1. C5H4N2O2 in P21/m, -2% uniaxial strain along [010]: optB88-vdW computed minimum vertical band gap 2.825 eV
2. LiIn2AsS2 in I-4m2: HSE (remark: doubtful: it includes the strain energy of another functional's geometry) E_form -0.80 eV atom⁻¹